r²SCAN+rVV10 on rev-vdW-DF2 geometries run on Sr single atom on defective free-standing 1H-TaS2 monolayer with one missing Ta atom (remark: this method missed its lab check; the highest hop lies on one face, not in the crossing; noisy, as this method makes the sheet falsely magnetic) finished: transition-state energy for penetration relative to the free atom = -4.63 eV, saddle-point energy for permeation through the sheet, relative to an adatom on the pristine sheet = 0.36 eV
RPBE ΔSCF on r²SCAN+rVV10 geometries run on adsorbate-free W (110) facet, O atom (bonded to C and Si, and to W of the surface) of intact adsorbed SiMe3(OMe), adsorbate coverage of 0.88 per nm² (remark: its lab check passed, but had no case like this) finished: binding energy of the O 1s photoemission line (zero at the Fermi level, calibrated using one measured line) = 532.95 eV
a collision-limit estimate on ωB97M-V//PBE0-D3(BJ) run on the gas-phase reaction Si(vinyl)(NMe2)3 → Si(NMe2)3 + vinyl (remark: not checked against measurements) finished: log10 of the upper-bound first-order rate constant (s⁻¹) in the high-pressure limit at 200 °C = -27.6, log10 of the upper-bound first-order rate constant (s⁻¹) in the high-pressure limit at 300 °C = -19.3, log10 of the upper-bound first-order rate constant (s⁻¹) in the high-pressure limit at 400 °C = -13.5
r²SCAN+rVV10//rev-vdW-DF2 run on Ir(cyclo[C(CHCH3)CHCHCHCH])(cod) adsorbed on Si-terminated IrSi(011) (axes b < a < c), cod: 1,5-cyclooctadiene (remark: the same calculation in rev-vdW-DF2 missed its lab check; some starts fell apart, so it may be short-lived) finished: ΔEf (vs. Ir(s), CH4(g), H2(g)) = 14.61 eV
DFT (r2SCAN) run on β-silicon nitride, P atom occupying a N lattice site, 3-fold Si-coordinated N site, mean distance 1.74 Å, total magnetic moment 0 μB for q = 0 and 1 μB for q = -1 (remark: one charge is never the lowest (negative U); such values missed their lab check) finished: E_rel (q = 0, from the q = -1 geometry) = 1.87 eV, dimensionless Huang–Rhys coupling constant S for the defect relaxing in charge state 0 from its charge -1 geometry = 34, energy of the effective phonon mode at charge 0, 1D configuration coordinate for the 0/-1 transition = 51 meV, energy of the effective phonon mode at charge -1, 1D configuration coordinate for the 0/-1 transition = 50 meV, 0 K emission peak width (FWHM) for capture of a VBM hole by the -1 charge state = 0.78 eV
DFT (r2SCAN) run on rutile (titanium dioxide), H interstitial defect, charge +1, atom: Ti with 6 O at 1.86 to 2.11 Å and 1 H at 2.37 Å, 2.4 Å from the defect finished: ground-state q_Bader(Ti) = 2.32 e, Ti Bader charge variation ΔQ with respect to the perfect lattice = -0.02 e
RPBE//PBE0-D3(BJ) run on the gas-phase reaction RuF4 → RuF3 + F (remark: not checked against measurements) finished: enthalpy of reaction at 298 K = 363.5 kJ/mol
r²SCAN+rVV10 run on SiMe3(OEt) adsorbed on amorphous HfO2 with 6.7 OH per nm², adsorbed without dissociation, 0.84/nm² (remark: not checked against measurements; one small patch, and a learned potential made the glass) finished: electronic adsorption energy ΔE_ads, exothermic negative = -1.31 eV
r²SCAN+rVV10 run on fluorinated α-Al2O3(0001) with 15.3×10¹⁴ F/cm², top Al atom (originally bonded to 3 O and 3 F) carrying 2 CH3CN, A = 1.37 nm² per surface cell (remark: a state may be metastable) finished: Bader charge on Al = 2.63 e, total ligand charge by Bader partitioning = 0.09 e, outward displacement of the Al atom = 1.68 angstrom, d_min(Al–surface) = 1.70 angstrom, number of remaining Al–surface bonds = 3
RPA@PBEsol//r²SCAN+rVV10 run on HNMe2 adsorbed on α-cristobalite SiO2(101) with 4.9 single silanols per nm², adsorbed without dissociation, 0.61/nm² (remark: the same calculation in CCSD(T)-corrected RPA+rSE missed its lab check) finished: electronic adsorption energy ΔE_ads, exothermic negative = -0.73 eV
r²SCAN+rVV10//rev-vdW-DF2 run on the reaction MoO2Cl2* + SiH3* → MoO2Cl* + SiH3Cl* on Si-terminated hexagonal MoSi2(10-11) (remark: this method puts whole depositions too far uphill) finished: surface reaction energy ΔE, each adsorbate in its own cell = 0.74 eV
ωB97M(2)//PBE0-D3(BJ) run on gas-phase reaction Te(OtBu)2 + NH3 → Te(NH2)(OtBu) + tBuOH (remark: not checked against measurements; the barrier from the reactants' complex may be much higher) finished: one-step activation enthalpy at 298 K relative to the separated reactants = 94.1 kJ/mol
PBEsol (partly with r²SCAN force constants) + T-matrix and Boltzmann transport run on 3C-SiC [F-43m], Be on Si's site, charge -2, no free-carrier scattering, 1e20 defects/cm³ (remark: the same calculation in r2SCAN missed its lab check on dopants that give free carriers; the change in the bonds probably reaches beyond the atoms calculated) finished: mean phonon-defect scattering rate τ⁻¹ at 2 THz from the mass perturbation VM alone = 0.034 ns⁻¹, mean phonon-defect scattering rate τ⁻¹ at 3 THz from the mass perturbation VM alone = 0.17 ns⁻¹, mean phonon-defect scattering rate τ⁻¹ at 4 THz from the mass perturbation VM alone = 0.56 ns⁻¹, mean phonon-defect scattering rate τ⁻¹ at 6 THz from the mass perturbation VM alone = 3.0 ns⁻¹, mean phonon-defect scattering rate τ⁻¹ at 8 THz from the mass perturbation VM alone = 12 ns⁻¹, mean phonon-defect scattering rate τ⁻¹ at 12 THz from the mass perturbation VM alone = 78 ns⁻¹
PBEsol ΔSCF on r²SCAN+rVV10 geometries run on Ru(0001)-(1×1)-H with H in all fcc hollows, N atom (bonded to 2 H and N) of intact adsorbed N2H4, adsorbate coverage of 0.99 per nm² (remark: not checked against measurements) finished: N 1s binding energy shift with respect to N bound to 2 H and another N in gaseous N2H4 (adsorbate-free surface's work function added) = -1.22 eV
rev-vdW-DF2 run on CH2C(CH)OH adsorbed on Ir(111) (remark: this method missed its lab check) finished: formation energy E_f with respect to gaseous CH4, H2O and H2 = 2.48 eV
transition-state theory on optB88-vdW//r²SCAN+rVV10 run on bare Mo(110), Mo(CO)6 adsorbed on a full inhibitor layer of HCOOH (bound by HCOOH → CHO2* + ½ H2; 7.2 per nm²), 1.54 nm² cell, gas at 10 Pa (remark: not checked against measurements; with estimated vibrations) finished: log10(equilibrium coverage) of the molecularly adsorbed species at 250 °C, as a fraction of sites and with reactions neglected = -8.7
r²SCAN-D4/SMD//B3LYP-D4 run on oxidation by the HO2⁻ anion in water of the Ge-Si bond in a Ge(OSiH3)3-SiH3 cluster representing SiGe with a native oxide layer, 3 addl. explicit H2O, 1 M etchant, alt. path (not lowest found), stepwise oxidation (remark: this method missed its lab check; rough, as a constrained structure stands in for a saddle; the vibrations don't confirm a saddle; ωB97M-V's barriers for Ge and SiGe are far above those from measured etch rates) finished: activation free energy at 25 °C (largest rise from the reactants or any earlier minimum) = 38.3 kJ/mol
HSE06 on r²SCAN geometries run on amorphous InGaZnO4 with a low mass density of 4.75 g cm⁻³, Zn atom (bonded to 4 O at 1.92 to 2.01 Å), quenched sample no. 6, free of defects (remark: such values missed their lab check; a learned potential made the glass) finished: C_Q(⁶⁷Zn) = 24.8 MHz
scalar-relativistic r²SCAN run on isolated Zn⁰–Nb⁰ atom pair, zero of energy at infinitely separated atoms, lowest electronic state obtained (remark: not checked against measurements) finished: two-body interaction energy at 0.7 Å separation = 575.3 eV, two-body interaction energy at 0.8 Å separation = 334.9 eV, two-body interaction energy at 0.9 Å separation = 205.5 eV, two-body interaction energy at 1 Å separation = 130.4 eV, two-body interaction energy at 1.1 Å separation = 84.05 eV, two-body interaction energy at 1.2 Å separation = 54.68 eV
transition-state theory on optB88-vdW//r²SCAN+rVV10 (no better than guessing on published processes) run on TiN(100) (bare) vs. a-Si3N4 (NH2: 4.3 nm⁻², NH: 4.3 nm⁻²), initial uptake of bis(cyclopentadienyl)ruthenium after the inhibitor 3-hexyne (100 Pa; a full layer wherever it stays), precursor supplied at 10 Pa (remark: r2SCAN+rVV10 missed its lab check on sticking probabilities; first steps on ideal surfaces, not a film's selectivity; one patch of a glass that a learned potential made; the slab has a lower form; this approach missed its lab check on selectivity; uptake on TiN(100) is rough) finished: log10(rate on TiN(100) / rate on Si3N4) at 150 °C = -7.3, log10(rate on TiN(100) / rate on Si3N4) at 250 °C = -5.7, log10(rate on TiN(100) / rate on Si3N4) at 350 °C = -4.6
PBEsol on r²SCAN+rVV10 geometries run on Mg_Al–Hf_Al defect pair at the (21-30) 180° domain wall in wurtzite AlN, IDB* structure, kink-kink separation 2.5 cells, kink-mediated wall motion using the existing kinks, charge q = 0, defect at (0.333, 0.667, 0) + (-0.667, -0.333, 0) in nonpolar-parent fractional coordinates, areal density 1/(82 Å²) on the wall (remark: not checked against measurements) finished: overall activation energy for the domain wall to cross the defect, easier direction = 1.060 eV, overall DW propagation barrier across the defect site (harder direction) = 1.122 eV, total barrier to moving the same area of domain wall with no defect present = 0.940 eV
ωB97M-V//ωB97X-D3(BJ) run on gas-phase ion-pair dissociation e⁻ + Si(SiH3)Cl3 → Si(SiH3)Cl2⁺ + Cl⁻ + e⁻ (remark: not checked against measurements) finished: 0 K thermochemical limit for the reaction = 8.22 eV
DD-PBE0 on HSE06 geometries run on c-silicon, C interstitial defect paired with Sb at a substitutional site, charge +2, spin 1/2, about Cs symmetry, nucleus: Si with 1 C at 1.85 Å and 3 Si at 2.34 to 2.43 Å, 1.85 Å from the atom with the most spin (remark: the isotropic part lacks core polarization) finished: ²⁹Si isotropic hyperfine coupling constant = 21.3 MHz, ²⁹Si dipolar hyperfine coupling T (A∥ = a_iso + 2T) = -1.80 MHz
r²SCAN-D4//ωB97X-D3(BJ) run on gas-phase dissociative electron attachment e⁻ + MeCN → CN + CH3⁻, parent molecule: acetonitrile (remark: not checked against measurements) finished: 0 K thermochemical limit for the reaction = 5.21 eV